Q: What does DFT-r2SCAN give for Cu$_2$MgLa$_6$ in Immm, #71?
A: The mean Bader basin volume (La) is 32.7 Å³, the mean Bader basin volume (Mg) is 32.5 Å³ and the mean Bader basin volume (Cu) is 26.5 Å³.

Task: estimate the DFT-r2SCAN result for double perovskite OsCa$_3$O$_6$.
Answer: mean Bader basin volume (Ca) 11.6 Å³, mean Bader basin volume (Os) 9.9 Å³ and mean Bader basin volume (O) 13.8 Å³

Task: estimate the r2SCAN+U result for Ti$_2$MnBa$_3$O$_8$ in P$\bar{3}$m1, #164.
Answer: mean Bader basin volume (Ba) 23.7 Å³, mean Bader basin volume (Mn) 9.8 Å³, mean Bader basin volume (Ti) 8.1 Å³ and mean Bader basin volume (O) 15.7 Å³

Q: What does r2SCAN+rVV10 give for TlTcCl4 in P-1?
A: The mean Bader basin volume (Tl) is 29.1 Å³, the mean Bader basin volume (Tc) is 14.9 Å³ and the mean Bader basin volume (Cl) is 28.2 Å³.

Q: What does DFT-r2SCAN give for hafnium digermanide in P6$_2$22, #180?
A: The mean Bader basin volume (Hf) is 14.4 Å³ and the mean Bader basin volume (Ge) is 19.2 Å³.

Task: estimate the DFT-r2SCAN result for Al$_2$Au$_8$Mg in C2/m, #12.
Answer: mean Bader basin volume (Mg) 5.6 Å³, mean Bader basin volume (Au) 20.9 Å³ and mean Bader basin volume (Al) 6.5 Å³

Q: What does DFT-r2SCAN give for ZnAu$_4$Cu$_4$ in I4/mmm, #139?
A: The mean Bader basin volume (Cu) is 11.5 Å³, the mean Bader basin volume (Au) is 18.3 Å³ and the mean Bader basin volume (Zn) is 11.2 Å³.

Task: estimate the DFT-r2SCAN result for ZnSe2O5 in Pbcn.
Answer: mean Bader basin volume (Zn) 9.1 Å³, mean Bader basin volume (Se) 13.9 Å³ and mean Bader basin volume (O) 14.1 Å³